Co1 Nb2 Ni3 Si4 (space group C222) / vdW-DF-C09 (remark: doubtful: it includes the strain energy of another functional's geometry) / energy of mixing from NbNi2Si2 and NbCo2Si2 in the I4/mmm structure 7.760 meV/atom